We ran HSE06 on Rb3KNb4(PO4)8 in P-1, No. 2 and found that its volume is 16.2 Å³ per atom.